Calculated properties

We ran rev-vdW-DF2 on SnBeS2 [P4mm] (remark: without LO-TO splitting) and found that its highest phonon wavenumber at q = 0 (without LO–TO splitting) is 284 cm^-1.
When TiSiN₂O [Cc] (+0.5% uniaxial strain along [001]) is calculated with SevenNet-0 (machine-learned potential), the strain energy per atom is 0.139 meV/atom and the σ (uniaxial, tension positive) is 0.607 GPa.